Calculated properties

gas-phase dissociative electron attachment e⁻ + SbH(tBu)2 → SbH(tBu)⁻ + tBu
functional: CCSD(T)//ωB97X-D3(BJ)
remark: not checked against measurements
thermochemical reaction threshold ΔE(0 K): 0.81 eV

gas-phase dissociative electron attachment e⁻ + SnMe2(tBu) → SnMe2⁻ + tBu
functional: CCSD(T)//ωB97X-D3(BJ)
remark: not checked against measurements
thermochemical reaction threshold ΔE(0 K): 0.60 eV